DFT results

Ga<sub>2</sub>GeTi (I4/mmm)
functional: r2SCAN
magnetic moment: 0.00 μB/atom

Co<sub>2</sub>MnV (Fm-3m)
functional: r2SCAN
density: 7.83 g/cm³
energy above competing phases: -34 meV/atom
cohesive energy: 4.53 eV/atom
states at Fermi level: 0.65 per eV per atom

Pb26TeSe27 (I4/mmm)
functional: r2SCAN
volume: 29.5 Å³/atom

BrCuIr<sub>2</sub>P<sub>2</sub> (I4/mmm), face: (0 0 1)
functional: r2SCAN
remark: with most of the surface rearranged
mean surface energy of the equilibrium shape: 0.35 J/m²
share of the equilibrium shape on its main form of face: 67 %
flatness of the equilibrium shape: 6.69
elongation of the equilibrium shape: 1
sphericity of the equilibrium shape: 0.55
formation energy of a 5 nm particle: -0.390 eV per atom

Ba3Sr6Mg6Cu6As4P8 (C2/m), (001) surface
functional: r2SCAN
ionization potential: 2.94 eV

Ti2GeSi2Te (P4mm)
functional: r2SCAN
volume: 17.5 Å³/atom

CsNa3Li12Ge4O16 (I4/m)
functional: r2SCAN
magnetic moment: 0.00 μB/atom

As<sub>2</sub>O<sub>7</sub>Si<sub>2</sub> (P-1)
functional: HSE06
theoretical band gap: 5.45 eV

Hf2GeSiO8 (I-4m2)
functional: HSE06
theoretical least direct gap: 6.87 eV
theoretical band gap with spin-orbit coupling: 6.87 eV

AsGe<sub>2</sub>ITe<sub>3</sub> (R-3m)
functional: r²SCAN+D4
magnetic moment: 0.00 μB/atom

BiS<sub>3</sub>Tm (P2<sub>1</sub>3)
functional: r²SCAN+rVV10
remark: with most of the surface rearranged
mean surface energy of the equilibrium shape: 0.70 J/m²
share of the equilibrium shape on its main form of face: 45 %
flatness of the equilibrium shape: 1
elongation of the equilibrium shape: 1
sphericity of the equilibrium shape: 0.96
formation energy of a 5 nm particle: -1.226 eV per atom

Ba<sub>3</sub>Cu<sub>2</sub>F<sub>4</sub>Se<sub>2</sub> (I4/mmm)
functional: HSE06
theoretical band gap: 2.72 eV

O<sub>2</sub>V (P2<sub>1</sub>/c)
functional: HSE06
formation energy: -2.59 eV/atom
measured: formation enthalpy = -344 kcal/mol for V2O4 (298 K)

Mn7Ge3O20 (Cm)
functional: HSE06
theoretical band gap: 3.34 eV

AgB<sub>2</sub>LiS<sub>4</sub> (I-4)
functional: HSE06
theoretical least direct gap: 3.43 eV

O<sub>3</sub>SiSn (P2/c)
functional: r2SCAN
density: 4.35 g/cm³
cohesive energy: 5.63 eV/atom

HfP2 (Pnma)
functional: r2SCAN
density: 8.11 g/cm³
energy above competing phases: 6 meV/atom
cohesive energy: 5.39 eV/atom
states at Fermi level: 0.11 per eV per atom
measured: density = 8.165 g/cm³ (X-ray)

AlBr<sub>2</sub>Cl<sub>4</sub>Rh (C2/c), start: r²SCAN
functional: GW (G₀W₀@r²SCAN)
theoretical band gap: 3.57 eV

FeV3N4 (P-6m2), neutral N vacancy, N-rich
functional: r2SCAN
formation energy: 0.50 eV

CuMgTh (P-62m)
functional: r2SCAN
mean energy of a set of vacancies: 1.65 eV

AgAu<sub>4</sub>Pt (Cmcm)
functional: r²SCAN+rVV10
density: 17.79 g/cm³
energy above competing phases: 40 meV/atom
cohesive energy: 4.09 eV/atom
states at Fermi level: 0.31 per eV per atom

O<sub>8</sub>RbV<sub>3</sub> (P2<sub>1</sub>/m)
functional: r²SCAN+rVV10
mean surface energy of the equilibrium shape: 0.44 J/m²
share of the equilibrium shape on its main form of face: 32 %
flatness of the equilibrium shape: 1.77
elongation of the equilibrium shape: 1.03
sphericity of the equilibrium shape: 0.88
formation energy of a 5 nm particle: -2.515 eV per atom

AgCuSe (C2/m)
functional: r2SCAN
bulk modulus: 46 GPa

Gd<sub>3</sub>NO<sub>5</sub>Zr (Cmc2<sub>1</sub>), (1 0 0) surface
functional: r2SCAN
surface energy: 1.09 J/m2